Computed values

Formula	Case	Theory	Remark	Mean electronic dielectric constant
polar orthorhombic (Pca21) HfO2 with Sc on 3.12% of the cation sites and P on 3.12% of the cation sites	fully relaxed, single Hf30ScPO64 SQS	HSE06	not checked against measurements	4.35
tetragonal P42/nmc Hf0.5Zr0.5O2 with Al and Mo substituting 12.5% and 6.25% of the cations, respectively	fully relaxed, single Hf13Zr13Al4Mo2O64 SQS	r²SCAN	not checked against measurements; the tetragonal cell is distorted, and is tetragonal only on average	4.83
polar orthorhombic (Pca21) ZrO2 with Al on 3.12% of the cation sites and Cl on 1.56% of the anion sites	stress-free, one quasi-random Zr31AlO63Cl cell	HSE06	not checked against measurements	4.65
Eu-substituted m-phase ZrO2 (P21/c) with a Eu cation fraction of 6.25% and a compensating O-vacancy fraction of 1.56%	fully relaxed, single Zr30Eu2O63 SQS	LDA	not checked against measurements	5.20
monoclinic (P21/c) HfO2 with Se on 3.12% of the anion sites	stress-free, Hf32O62Se2 cell	PBEsol	not checked against measurements	5.29
ZrO2 with the monoclinic P21/c structure and dual cation substitution by La (12.5%) and W (6.25%)	fully relaxed, single Zr26La4W2O64 SQS	PBEsol	not checked against measurements; the monoclinic phase is strongly distorted	5.32
tetragonal (P42/nmc) HfO2 with Sr on 3.12% of the cation sites, compensating vacancies on 1.56% of the O sites and uncompensated vacancies on 3.12% of the O sites	stress-free, one quasi-random Hf31SrO61 cell	r²SCAN	not checked against measurements; the tetragonal cell is distorted, and is tetragonal only on average	5.01
polar orthorhombic Hf0.75Zr0.25O2 (space group 29) with cation-site Mg at 3.12% and compensating O vacancies on 1.56% of the O sublattice	fully relaxed, single Hf23Zr8MgO63 SQS	r²SCAN	not checked against measurements	4.72